ErAuCu4 (F-43m): calculated and measured properties

Lattice constant a: measured: 7.079 Å (AuBe5 type, 298 K, annealed at 500 C, value read from a graph, X-ray powder diffraction) | calculated: DFT-PBEsol 7.004 Å